We ran r2SCAN+rVV10 on Cs₂P₃ (space group Fmmm, no. 69) and found that its net magnetic moment μ is 0.00 μB/atom.